First-principles data

Compound & Symmetry & System & Theory & Formation energy E_f [eV] \\
\hline
AgCuO₂ & P6₃/mmc & V_{O}⁰, vs. pure elements, 32 atoms/cell & SevenNet-0 (machine-learned potential) & 0.64 \\